Simulation summary

## a-SiO2 with 4.1 surface OH sites per nm², band of the N-C stretch of CH3 bonded to N (mixed with the N-C stretch of CH2 bonded to C and N; C-C stretch of CH3 bonded to C; the 2nd highest in wavenumber of 3 such; 2 modes per cell) at the reacting site after the step O-H* + Hf(NEtMe)4 → O-Hf(NEtMe)3* + HNEtMe, 1.5 nm² supercell
rev-vdW-DF2 results
remark: such values missed their lab check in r2SCAN+rVV10; one small patch, and a learned potential made the glass; the product may have lower forms
intensity-weighted ⟨ν̃_harm⟩: 1106 cm⁻¹